DFT results

Task: estimate the r²SCAN on r²SCAN+rVV10 geometries result for a surface W atom (bonded to 10 W, and to N of the adsorbate; 0.1 Å above the adsorbate-free surface's top heavy atom) beside intact adsorbed NF3 on clean (110) surface of tungsten (adsorbed at an areal density of 0.88/nm²) (remark: at best metastable, as a reacted form is lower).
Answer: Bader charge of W (ground state) 0.11 e and Bader charge of W (with the core hole, counting its charge) -0.47 e